First-principles data

[r²SCAN on HSE06 geometries] A-type lanthanum oxide, nearest-neighbor O_{i}–O_{i} pair, charge -1, spin 1/2, about C1 symmetry, nucleus: La with 7 O at 2.32 to 2.78 Å, 4.81 Å from the atom with the most spin (remark: this charge is never the stable one; the isotropic part lacks core polarization): ¹³⁹La isotropic hyperfine coupling constant = 54.1 MHz, b(¹³⁹La) (A∥ = a_iso + 2b) = 8.86 MHz